{"compound": "Fe2SnSb2", "space_group": "C2/c", "method": "r²SCAN", "principal component of the electric field gradient at the iron site [×10²¹ V/m²]": -4.24, "(V_xx − V_yy)/V_zz at the Fe site": 0.26, "principal component of the electric field gradient at the tin site [×10²¹ V/m²]": 27.0, "(V_xx − V_yy)/V_zz at the Sn site": 0.12, "principal component of the electric field gradient at the antimony site [×10²¹ V/m²]": 22.7, "(V_xx − V_yy)/V_zz at the Sb site": 0.22}
{"compound": "TcAg2CsCl8", "space_group": "P-1, No. 2", "method": "r²SCAN+rVV10", "magnetic moment per atom [μB/atom]": 0.0}
{"compound": "AlAg3Ba2Ge4", "space_group": "P-4m2, No. 115", "method": "r²SCAN", "absorptive part ε_2 of the interband dielectric function averaged from 800 to 2500 nm": 20}
{"compound": "RbNaB2H8", "space_group": "P3m1, No. 156", "method": "r²SCAN", "energy spacing of the two uppermost valence bands [eV]": 0.00}
{"compound": "NpTl2Te3", "space_group": "C2/m, No. 12", "method": "r²SCAN+rVV10", "d_NN(Np–Te) [Å]": 3.04, "d_NN(Tl–Te) [Å]": 3.31}
{"compound": "ZrCu4Te4", "space_group": "I-42m, No. 121", "method": "HSE", "theoretical energy band gap [eV]": 1.9}
{"compound": "Al6Ga2Hf", "space_group": "C2/m, No. 12", "method": "r²SCAN", "interband part of Im ε(ω) at a photon energy of 0.5 eV": 109, "interband part of Im ε(ω) at a photon energy of 0.75 eV": 83, "interband part of Im ε(ω) at a photon energy of 1 eV": 73, "interband part of Im ε(ω) at a photon energy of 1.25 eV": 63, "interband part of Im ε(ω) at a photon energy of 1.5 eV": 56, "interband part of Im ε(ω) at a photon energy of 2 eV": 48}
{"compound": "FeZnAs2O7", "space_group": "P2_1/c, No. 14", "method": "HSE", "theoretical energy band gap [eV]": 2.1}
{"compound": "CdNa4P2", "space_group": "R-3m, No. 166", "method": "r²SCAN+rVV10 shifted to the HSE06 gap", "refractive index perpendicular to the c axis at 589 nm": 2.55, "n_c(589 nm)": 3.46}
{"compound": "VFe14Ir", "space_group": "Cmmm", "method": "r²SCAN", "V local moment [μB]": -1.94, "Ir local moment [μB]": 0.67}
{"compound": "CsBrF2", "space_group": "Pnma, No. 62", "method": "r²SCAN", "effective electron mass in the b direction [m_e]": 2.7, "electron effective mass along the a axis [m_e]": 2.7, "effective mass of electrons along the crystallographic c axis [m_e]": 7.2}
{"compound": "IrGd3", "space_group": "Pnma, No. 62", "method": "r²SCAN", "Ir local moment [μB]": -0.14}
{"compound": "C12H12BiBr3N2", "space_group": "P-1, No. 2", "method": "r²SCAN+rVV10", "volume per atom [Å³ per atom]": 13}
{"compound": "Pd4FeNb", "space_group": "Cmmm, No. 65", "method": "r²SCAN", "Nb local moment [μB]": -0.45, "Fe local moment [μB]": 3.04}
{"compound": "ZnIr2B2", "space_group": "I4/mmm, No. 139", "method": "r²SCAN", "PDOS(E_F) of iridium 5d orbitals per eV per atom of Ir": 0.25, "PDOS(E_F) of zinc 3d orbitals per eV per atom of Zn": 0.004, "PDOS(E_F) of boron 2p orbitals per eV per atom of B": 0.033}
{"compound": "InAu14Cr", "space_group": "Amm2, No. 38", "method": "r²SCAN", "formation energy from the elements [eV per atom]": 0.0}
{"compound": "Ag2GeS3", "space_group": "Cc, No. 9", "method": "r²SCAN", "stiffness coefficient c44 [GPa]": 13.8, "stiffness coefficient c55 [GPa]": 12.0, "stiffness coefficient c66 [GPa]": 11.7, "stiffness coefficient c15 [GPa]": 7.7, "stiffness coefficient c25 [GPa]": -7.6, "stiffness coefficient c35 [GPa]": -1.2}
{"compound": "AgTl3Cs4Br8", "space_group": "R-3m, No. 166", "method": "r²SCAN+rVV10", "principal component of the electric field gradient at the thallium site [×10²¹ V/m²]": 5.22, "(V_xx − V_yy)/V_zz at the Tl site": 0.48, "principal component of the electric field gradient at the silver site [×10²¹ V/m²]": 1.53, "(V_xx − V_yy)/V_zz at the Ag site": 0.01}
{"compound": "Zn3CaRb4F12", "space_group": "Im-3m, No. 229", "method": "r²SCAN", "volume per atom [Å³ per atom]": 15}
{"compound": "Ga8In3", "space_group": "Immm, No. 71", "method": "r²SCAN", "product of resistivity and electron mean free path along the least favourable axis [×10⁻¹⁶ Ω m²]": 16.4}
{"compound": "K2CoF5", "space_group": "Pmmm", "method": "r²SCAN+U", "d_NN(Co–F) [Å]": 1.89, "d_NN(K–F) [Å]": 2.85}
{"compound": "BiSc2Se", "space_group": "R-3m, No. 166", "method": "r²SCAN", "absorptive part ε_2 of the interband dielectric function averaged from 800 to 2500 nm": 14}
{"compound": "In2La3", "space_group": "Immm, No. 71", "method": "r²SCAN", "shear modulus [GPa]": 21.4, "Young's modulus (Y) [GPa]": 55.1, "ν": 0.29, "density [g/cc]": 6.67, "bulk modulus under hydrostatic loading [GPa]": 39.4, "universal anisotropy index (5G_V/G_R + K_V/K_R − 6)": 1.4}
{"compound": "Sc3Mg3In2", "space_group": "Amm2", "method": "r²SCAN", "d_NN(Sc–In) [Å]": 3.11, "Mg–Mg nearest-neighbor distance [Å]": 3.13}